DFT results

- Cu2Ga2Te3S (space group C2): r2SCAN and r2SCAN+rVV10 largest component of the Pockels tensor 6.30 pm/V, largest product of the cubed refractive index and the Pockels coefficient 216 pm/V, largest n³r divided by the dielectric constant along the field 16.9 pm/V
- Mo3Se4S2 (space group P3m1): r2SCAN+rVV10 (remark: has imaginary modes) minimum phonon frequency (negative if imaginary) -11 cm-1, max. phonon frequency 458 cm-1, maximum ω_LO(Γ) 458 cm-1
- BaY2F8 (space group C2/m), conduction electrons: HSE06 + SOC maximum PF/τ at 300 K with a Seebeck coefficient of at least 100 μV/K in magnitude 3.9 ×10¹⁰ W/(m K² s)
- MgZrN2 (space group R-3m), hole transport: HSE06 + SOC Seebeck coefficient (1e+18 cm⁻³ doping, 300 K) 629 uV/K, Seebeck coefficient (1e+19 cm⁻³ doping, 300 K) 432 uV/K, Seebeck coefficient (1e+20 cm⁻³ doping, 300 K) 241 uV/K, Seebeck coefficient (1e+21 cm⁻³ doping, 300 K) 76 uV/K